First-principles data

At the PBEsol level, the (130) surface of TaB in Cmcm shows a vacuum work function of 4.71 eV. Measurements on TaB (Cmcm) find a work function of 2.9 eV.